First-principles data

When the Σ21[-111](541) symmetrical tilt grain boundary in face-centered cubic gold is calculated with r²SCAN (remark: may depend on the cell's size), the distance from the center of the largest interstitial hole to the nearest nucleus is 2.19 Å. When [MoO2F3(OH)]2− in water (distorted octahedral, singlet) is calculated with B3LYP-D4/C-PCM with no outer waters, the shortest Mo–F bond distance is 1.977 Å, the d_max(Mo–F) is 2.075 Å, the shortest bond length from Mo to oxo is 1.722 Å, the longest bond length from Mo to oxo is 1.727 Å and the Mo–OH distance is 1.963 Å. We ran scalar-relativistic r2SCAN on a pair of neutral Si and Cd atoms in vacuum (lowest electronic state found, head-on collision, by centre-of-mass energy) (remark: not checked against measurements) and found that its r_min at 1000 eV is 0.539 Å and its r_min at 3000 eV is 0.3666 Å. When gaseous CFI (name: fluoroiodomethylene) is calculated with binary-encounter-Bethe (BEB) theory on Hartree-Fock orbitals with an ωB97M-V threshold (remark: not checked against measurements), the peak value of the total electron ionisation cross-section Q_ion is 7.52 Å² and the electron energy at the ionization cross section maximum is 68 eV. When the gas-phase formation of Al(CH3)ClI and CH4 from Al(CH3)2Cl and HI by protonolysis is calculated with ωB97M-V//ωB97X-D3(BJ), the Eckart tunneling correction factor for the highest transition state at 100 °C is 1.3, the Eckart tunneling correction factor for the highest transition state at 200 °C is 1.2, the Eckart tunneling correction factor for the highest transition state at 300 °C is 1.1 and the Eckart tunneling correction factor for the highest transition state at 400 °C is 1.1. We ran CCSD(T)//ωB97X-D3(BJ) on the gas-phase dissociative ionization e⁻ + SeI4 → SeI3 + I⁺ + 2 e⁻ (remark: not checked against measurements) and found that its 0 K thermochemical threshold energy is 10.80 eV. We ran transition-state theory on rev-vdW-DF2//r2SCAN+rVV10 on the reaction N-AlMe(OiPr)* + NH3 → N-Al(NH2)(OiPr)* + CH4 (co-reactant's ligand exchange; following N-H* + AlMe2(OiPr) → N-AlMe(OiPr)* + CH4; the grafted Al is bonded to one N and one NH2 of the surface) on AlN(10-10) with Al-NH2 and N-H surface groups, one on each top Al and N atom (0.93 nm² cell) (remark: r2SCAN+rVV10 missed its lab check on barriers; a lower path may exist) and found that its log₁₀ of the rate of crossing the barrier from the gas, per free site, in s⁻¹, at p = 1 Torr and T = 100 °C is -19.4, its log₁₀ of the rate of crossing the barrier from the gas, per free site, in s⁻¹, at p = 1 Torr and T = 200 °C is -14.6, its log₁₀ of the rate of crossing the barrier from the gas, per free site, in s⁻¹, at p = 1 Torr and T = 300 °C is -11.4, its log₁₀ of the rate of crossing the barrier from the gas, per free site, in s⁻¹, at p = 1 Torr and T = 400 °C is -9.1, its base-10 logarithm of the rate constant (s⁻¹) at 100 °C, with the adsorbed state as the initial state is -13.9 and its base-10 logarithm of the rate constant (s⁻¹) at 200 °C, with the adsorbed state as the initial state is -8.1. We ran r2SCAN+rVV10 on a 5-atom Ir cluster on bare IrO2(110) (lowest form found, unreacted with the surface) (remark: this method missed its lab check; may include a change of the surface itself; the thin slab distorts) and found that its energy released per atom when isolated adatoms aggregate into the cluster (positive if exothermic) is 1.72 eV and its binding energy of one atom to the rest of the adsorbed cluster, relative to an isolated adatom (positive if bound) is 2.32 eV.